Computed values

Q: What does DFT-r2SCAN give for InCrSc₂C [P4/mmm]?
A: The field gradient Vzz (Sc) is -9.25 ×10²¹ V/m², the field gradient's asymmetry (Sc) is 0.11, the quadrupole coupling size (Sc) is 49.2 MHz, the highest NQR line (Sc) is 10.5 MHz, the field gradient Vzz (Cr) is -12.2 ×10²¹ V/m² and the field gradient's asymmetry (Cr) is 0.00.

Task: estimate the r2SCAN+rVV10 shifted to the HSE06 gap result for Ac₂NdK₃Te₆ [C2/m].
Answer: refractive index at long wavelengths 2.40, electronic permittivity 5.75, refractive index at 589 nm 2.65, birefringence at long wavelengths 0.138, birefringence at 589 nm 0.227 and onset of direct absorption at 1 per μm 2.79 eV

Q: What does r2SCAN+rVV10 give for RuLa₆Te₅ [C2/m]?
A: The mean Bader basin volume (La) is 24.6 Å³, the mean Bader basin volume (Ru) is 35.9 Å³ and the mean Bader basin volume (Te) is 43.4 Å³.

Task: estimate the DFT-r2SCAN result for Ca2Ni2Rh [Immm].
Answer: plasma frequency 3.45 eV, rms Fermi velocity 4.58 ×10⁵ m/s, resistivity times mean free path 21.0 ×10⁻¹⁶ Ω m², lowest plasma frequency 1.61 eV, highest plasma frequency 4.30 eV and resistivity times mean free path along best axis 14.6 ×10⁻¹⁶ Ω m²